Formula & Symmetry & Case & Method & Remark & Result \\
\hline
a-In-Zn-O (cation ratio In:Zn = 1:3) & - & O atom (neighbours Zn at 1.93 Å (which has 4 O), Zn at 1.94 Å (4 O), Zn at 1.97 Å (4 O), Zn at 1.97 Å (4 O); 2.82 Å from the defect) at an O vacancy (charge 0; the missing O was bonded to 1 In and 3 Zn; nearest metals Zn at 1.7 Å, In at 1.9 Å, Zn at 2.1 Å, Zn at 2.4 Å and Zn at 3.2 Å), 1 eV broadening, energy scale calibrated to ZnO's measured peak & r2SCAN with a full core hole & not checked against measurements; a learned potential made the glass; it may ionize in a larger cell & absolute height of the 1st of 3 peaks in the oxygen K-edge absorption spectrum 1.14 Mb; O K-edge absorption cross section at the 2nd of 3 peaks 0.95 Mb; O K-edge XANES peak cross-section (peak 3 of 3) 0.50 Mb \\
vacuum-separated Hf₀.₅Zr₀.₅O₂ (101) slab containing 8 cation planes and constructed from the non-centrosymmetric orthorhombic structure (space group Pca2_1) & - & polar axis c, Hf and Zr in alternate planes, with 1 × (NH2⁻ added on the positive face and H⁺ added on the negative face) per 37 Å² cell & r2SCAN+rVV10 & not checked against measurements; sensitive to the arrangement of H & vacuum level (VL) offset of the +P face with respect to the −P face 0.42 eV; IE shift vs. bare film (from bulk E_v, avg. of both faces) -0.35 eV \\
wurtzite BeO & P63mc & vacancy of O next to a vacancy of O, in its lowest form at each charge & DD-r2SCAN & not checked against measurements & lowest principal value of the force dipole tensor at defect charge q = 0 (positive when it dilates the crystal) -5.6 eV; second-largest principal component of the elastic dipole tensor for charge state 0 (positive if the defect expands the lattice) -4.8 eV; elastic dipole tensor, max. principal value (q = 0, > 0 for expansion) -4.8 eV \\
two-atom system of uncharged Kr and Pb in free space & - & lowest electronic state found & scalar-relativistic r2SCAN & - & energy difference ΔE between the second-lowest and lowest electronic configurations found at a separation of 3 Å 0.71 eV; energy difference ΔE between the second-lowest and lowest electronic configurations found at a separation of 3.25 Å 0.43 eV \\